Calculations on Ni2ZnGe (P4/mmm) with PBEsol yield a formation energy of -0.3 eV/atom.